formula; space group; case; functional; result
Pt3 S8 Sn1; #164; free-standing 2D crystal, 1-layer slab; PBE+D3(BJ); "average nearest-neighbor distance 2.413 Å; separation of the outermost nuclei along the surface normal 2.652 Å; a-axis length 7.137 Å"
Al1 In4 Sb5; #160; (11-20) surface, 9.1 Å thick layer; DFT (PBEsol); "average nearest-neighbor distance 2.770 Å; film thickness t from the outermost nuclear positions 7.623 Å; closest atom–atom distance 2.654 Å"
Pb1 Si5; #12; (110) surface, 11.6 Å thick layer; DFT (PBEsol); "average nearest-neighbor distance 2.393 Å; film thickness t from the outermost nuclear positions 11.19 Å; closest atom–atom distance 2.316 Å"
Bi1 Sb1 Se1 Te2; #160; free-standing 2D crystal, layer count 2; PBE+D3(BJ); "average nearest-neighbor distance 3.008 Å; separation of the outermost nuclei along the surface normal 17.04 Å; mean interlayer spacing ⟨d⟩ 9.891 Å"
Ge1 O4 Sn1; #31; (100) surface, 4.6 Å thick layer; DFT (PBEsol); "average nearest-neighbor distance 1.816 Å; film thickness t from the outermost nuclear positions 4.853 Å; closest atom–atom distance 1.655 Å"
FeB-type zirconium monosilicide; -; (100) surface, 13.9 Å thick layer; DFT (PBEsol); "average nearest-neighbor distance 2.566 Å; film thickness t from the outermost nuclear positions 12.32 Å; closest atom–atom distance 2.425 Å"
β-NiMn; -; (110) surface, 12.2 Å thick layer; DFT (PBEsol); "average nearest-neighbor distance 2.449 Å; film thickness t from the outermost nuclear positions 10.28 Å; closest atom–atom distance 2.374 Å"
wolframite nickel tungstate; -; (001) surface, 5.0 Å thick layer; DFT (PBE); "average nearest-neighbor distance 1.808 Å; film thickness t from the outermost nuclear positions 4.267 Å; closest atom–atom distance 1.787 Å"
Mg1 O2 Zn1; #166; (11-20) surface, 6.0 Å thick layer; r2SCAN meta-GGA; "average nearest-neighbor distance 1.990 Å; film thickness t from the outermost nuclear positions 4.458 Å; closest atom–atom distance 1.970 Å"
rock-salt ZrC; Fm-3m; (001) surface, 11.8 Å film; DFT (PBE); "average nearest-neighbor distance 2.307 Å; film thickness t from the outermost nuclear positions 9.409 Å; closest atom–atom distance 2.249 Å"
Al1 Ga2 In2 P5; #160; (11-20) surface, 7.9 Å thick layer; r2SCAN meta-GGA; "average nearest-neighbor distance 2.388 Å; film thickness t from the outermost nuclear positions 6.877 Å; closest atom–atom distance 2.311 Å"
trigonal Te; P3221; (10-11) surface, 14.8 Å film; DFT-LDA; "average nearest-neighbor distance 2.890 Å; film thickness t from the outermost nuclear positions 12.97 Å; closest atom–atom distance 2.741 Å"
Co1 Ni2 Pd1; #12; (010) surface, 7.8 Å thick layer; DFT (PBE); "average nearest-neighbor distance 2.435 Å; film thickness t from the outermost nuclear positions 6.670 Å; closest atom–atom distance 2.380 Å"
La1 Mn2 Si2; #139; (101) surface, 11.1 Å thick layer; DFT (PBEsol); "average nearest-neighbor distance 2.469 Å; film thickness t from the outermost nuclear positions 10.04 Å; closest atom–atom distance 2.293 Å"
As2 Co2 La1; #139; (101) surface, 3.8 Å thick layer; DFT (PBE); "average nearest-neighbor distance 2.411 Å; film thickness t from the outermost nuclear positions 2.831 Å; closest atom–atom distance 2.305 Å"
As2 Ga3 P1; #186; (10-10) surface, 3.4 Å thick layer; DFT (PBEsol); "average nearest-neighbor distance 2.353 Å; film thickness t from the outermost nuclear positions 2.079 Å; closest atom–atom distance 2.293 Å"
Pd1 Si2 Ti1; #11; (010) surface, 3.5 Å thick layer; DFT (PBEsol); "average nearest-neighbor distance 2.455 Å; film thickness t from the outermost nuclear positions 2.180 Å; closest atom–atom distance 2.316 Å"
ZrSi2; Cmcm; (110) surface, 7.1 Å film; DFT (PBEsol); "average nearest-neighbor distance 2.512 Å; film thickness t from the outermost nuclear positions 6.027 Å; closest atom–atom distance 2.386 Å"
Al3 Ga2 In1 Te6; -; free-standing 2D crystal; DFT (PBE); "average nearest-neighbor distance 2.631 Å; separation of the outermost nuclei along the surface normal 5.148 Å; a-axis length 7.210 Å; average nearest-neighbor distance around Ga (CN = 4) 2.649 Å; average nearest-neighbor distance around In (CN = 4) 2.812 Å"
zinc metastannate (ZnSnO3); #12; (100) surface, 18.9 Å thick layer; DFT (PBE); "average nearest-neighbor distance 1.984 Å; film thickness t from the outermost nuclear positions 16.98 Å; closest atom–atom distance 1.924 Å"
Cs1 Ga1 Se3; #14; (010) surface, 19.2 Å thick layer; DFT (PBEsol); "average nearest-neighbor distance 2.629 Å; film thickness t from the outermost nuclear positions 17.54 Å; closest atom–atom distance 2.377 Å"
diindium pentatelluride (In2Te5); #87; (100) surface, 8.0 Å thick layer; DFT (PBEsol); "average nearest-neighbor distance 2.764 Å; film thickness t from the outermost nuclear positions 7.209 Å; closest atom–atom distance 2.737 Å"
vulcanite (copper monotelluride); -; free-standing 2D crystal, 1-layer slab; PBE+D3(BJ); "average nearest-neighbor distance 2.590 Å; separation of the outermost nuclei along the surface normal 3.946 Å; a-axis length 3.198 Å; b lattice parameter 3.912 Å"
θ-Al2Cu; #140; (101) surface, 9.4 Å thick layer; DFT (PBEsol); "average nearest-neighbor distance 2.499 Å; film thickness t from the outermost nuclear positions 8.128 Å; closest atom–atom distance 2.429 Å"